DFT results

| Compound | Space group | Case | Functional | Result |
|---|---|---|---|---|
| La2IrGe | - | slab model of the (100) surface, around 11 Å in thickness, indices relative to the ordered structure's axes, outermost La exchanged for Y | vdW-DF3-opt2 | E_vac − EF 3.7 eV |
| CuHfP2 | P4/nmm | - | HSE06 hybrid DFT | DOS within ~0.2 eV of EF 0.255 states/eV per atom |